DFT results

Sr3Au3Sn2 in Cmcm
functional: DFT-r2SCAN
ω_p: 3.08 eV
v_F,rms: 4.36 ×10⁵ m/s
interconnect figure of merit ρλ: 24.5 ×10⁻¹⁶ Ω m²
ω_p,min: 2.18 eV
maximum plasma frequency: 3.46 eV
resistivity scaling figure of merit ρλ for the best axis: 19.0 ×10⁻¹⁶ Ω m²

orthorhombic V12Rh3Ir in Pmmm
functional: DFT-r2SCAN
3d orbital population per V atom (occupied states): 3.9
centroid of the occupied V 3d PDOS (E_F = 0): -1.89 eV
4d orbital population per Rh atom (occupied states): 8.2
centroid of the occupied Rh 4d PDOS (E_F = 0): -3.80 eV
5d orbital population per Ir atom (occupied states): 7.8
centroid of the occupied Ir 5d PDOS (E_F = 0): -4.10 eV

tetragonal Rb2CeBr2Cl4 in I4/mmm
functional: DFT-HSE06
computed E_gap: 2.91 eV

Zr3InN in P-1
functional: DFT-r2SCAN
N NQCC (absolute value): 0.197 MHz
N NQR frequency ν_NQR (highest line): 0.172 MHz